Calculated properties

Within r²SCAN+D3(BJ), ordered SnS1.5Se0.5 (P1) is found to have a volume of 24 Å³ per atom.